Computed values

r²SCAN with HSE06 band edges gives a chlorine interstitial (Cl_i) in InAl3As4 (P-43m) (chemically ordered alloy, growth conditions giving the lowest formation energy, Δμ(Cl) = -1.96 eV with respect to elemental Cl) (remark: a lower state may be missing; not checked against measurements) a formation energy E_f of the defect with charge +1 for a Fermi level at the top of the valence band of 2.37 eV, a formation energy E_f of the defect with charge 0 for a Fermi level at the top of the valence band of 3.63 eV, a formation energy E_f of the defect with charge -1 for a Fermi level at the top of the valence band of 4.28 eV and a formation energy ΔEf with the Fermi level at the center of the bandgap of 3.21 eV.
r²SCAN with HSE06 band edges gives a palladium-for-gallium substitution (PdGa) in Ga3AlP4 (P-43m) (ordered alloy, at the chemical-potential limit that minimizes the defect formation energy, μ_Pd = -0.74 eV and μ_Ga = -0.68 eV referenced to the elements) (remark: not converged with the cell's size; not checked against measurements) a formation energy E_f of the defect with charge +2 for a Fermi level at the top of the valence band of 1.89 eV.
r²SCAN+rVV10 with HSE06 band edges predicts that Ba on Al's site in Al4Sb3As (P-43m) (an ordered alloy, in the growth that favours it most, with chemical potentials relative to the elements of -2.43 eV for Ba and -0.35 eV for Al) (remark: not converged with the cell's size; the defect may not keep this charge in a larger cell; not checked against measurements) has a formation energy E_f of the defect with charge +2 for a Fermi level at the top of the valence band of 2.78 eV.
r²SCAN with HSE06 band edges gives an iron-for-carbon substitution (FeC) in Si2CN4 (Aea2) (Δμ_Fe = -0.31 eV, Δμ_C = 0 eV, relative to the elemental phases) (remark: not converged with the cell's size; the host itself is unstable; the chemical potentials are unsure; not checked against measurements) a formation energy E_f of the defect with charge +2 for a Fermi level at the top of the valence band of 3.01 eV.
r²SCAN with HSE06 band edges + a polaron self-interaction correction predicts that a phosphorus-for-sulfur substitution (PS) in Zn4SeS3 (P-43m) (ordered alloy, at the chemical-potential limit that minimizes the defect formation energy, μ_P = -0.4 eV and μ_S = -1.77 eV referenced to the elements) (remark: not checked against measurements) has a formation energy E_f of the defect with charge 0 for a Fermi level at the top of the valence band of 1.19 eV.
r²SCAN with HSE06 band edges predicts that a zinc interstitial (Zn_i) in GaAl7N8 (Cm) (chemically ordered alloy, growth conditions giving the lowest formation energy, Δμ(Zn) = 0 eV with respect to elemental Zn) (remark: a lower state may be missing; the defect may not keep this charge in a larger cell; not checked against measurements) has a formation energy E_f of the defect with charge -3 for a Fermi level at the top of the valence band of 24.41 eV.
r²SCAN with HSE06 band edges gives a chromium interstitial (Cr_i) in Ga7AlAs8 (F-43m) (chemically ordered alloy, growth conditions giving the lowest formation energy, Δμ(Cr) = -0.07 eV with respect to elemental Cr) (remark: a lower state may be missing; not checked against measurements) a formation energy E_f of the defect with charge +3 for a Fermi level at the top of the valence band of 1.60 eV, a formation energy E_f of the defect with charge +2 for a Fermi level at the top of the valence band of 1.27 eV, a formation energy E_f of the defect with charge +1 for a Fermi level at the top of the valence band of 1.21 eV and a formation energy ΔEf with the Fermi level at the center of the bandgap of 1.95 eV.
r²SCAN with HSE06 band edges predicts that a gold-for-aluminum substitution (AuAl) in ScAl7N8 (Cm) (ordered alloy structure, 2a position with 4 bonds to N averaging 1.91 Å in the host, growth conditions minimizing the defect formation energy, μ − μ(element) = 0 eV for Au and -2.23 eV for Al) (remark: the host itself is unstable; the chemical potentials are unsure; not checked against measurements) has a formation energy E_f of the defect with charge +2 for a Fermi level at the top of the valence band of 3.83 eV, a formation energy E_f of the defect with charge +1 for a Fermi level at the top of the valence band of 4.35 eV, a formation energy E_f of the defect with charge 0 for a Fermi level at the top of the valence band of 5.75 eV, a formation energy E_f of the defect with charge -1 for a Fermi level at the top of the valence band of 7.85 eV, a formation energy E_f of the defect with charge -2 for a Fermi level at the top of the valence band of 10.52 eV and a formation energy E_f of the defect with charge -3 for a Fermi level at the top of the valence band of 16.50 eV.
r²SCAN+rVV10 with HSE06 band edges predicts that a platinum interstitial (Pt_i) in 2H-MoTe2 (optimal growth conditions for doping, Pt at -0.57 eV on a chemical-potential scale where the pure element is 0) (remark: a lower state may be missing; not checked against measurements) has a formation energy E_f of the defect with charge 0 for a Fermi level at the top of the valence band of 1.70 eV, a formation energy E_f of the defect with charge -2 for a Fermi level at the top of the valence band of 4.76 eV and a formation energy ΔEf with the Fermi level at the center of the bandgap of 1.70 eV.
r²SCAN with HSE06 band edges predicts that Pt on Cd's site in zinc-blende CdS (F-43m) (in the growth that favours it most, with chemical potentials relative to the elements of -0.14 eV for Pt and -0.66 eV for Cd) (remark: not converged with the cell's size; an unsure finite-size correction; not checked against measurements) has a formation energy E_f of the defect with charge +3 for a Fermi level at the top of the valence band of 1.75 eV.
r²SCAN+rVV10 with HSE06 band edges gives Pt on Ge's site in Ge4SeS3 (P-1) (an ordered alloy, on the 2i site with 2 S + 1 Se neighbours at a mean 2.48 Å, in the growth that favours it most, with chemical potentials relative to the elements of -1.48 eV for Pt and 0 eV for Ge) (remark: not checked against measurements) a formation energy E_f of the defect with charge +1 for a Fermi level at the top of the valence band of 2.11 eV, a formation energy E_f of the defect with charge 0 for a Fermi level at the top of the valence band of 2.27 eV, a formation energy E_f of the defect with charge -1 for a Fermi level at the top of the valence band of 3.02 eV, a formation energy E_f of the defect with charge -2 for a Fermi level at the top of the valence band of 3.76 eV, a formation energy E_f of the defect with charge -4 for a Fermi level at the top of the valence band of 6.97 eV and a formation energy ΔEf with the Fermi level at the center of the bandgap of 2.14 eV.
r²SCAN with HSE06 band edges gives Ce on Al's site in CuAu-ordered GaAlAs2 (P-4m2) (an ordered alloy, in the growth that favours it most, with chemical potentials relative to the elements of -3.54 eV for Ce and -1.25 eV for Al) (remark: not checked against measurements) a formation energy E_f of the defect with charge +1 for a Fermi level at the top of the valence band of 2.55 eV, a formation energy E_f of the defect with charge 0 for a Fermi level at the top of the valence band of 2.82 eV, a formation energy E_f of the defect with charge -1 for a Fermi level at the top of the valence band of 4.98 eV, a formation energy E_f of the defect with charge -2 for a Fermi level at the top of the valence band of 7.42 eV and a formation energy ΔEf with the Fermi level at the center of the bandgap of 2.82 eV.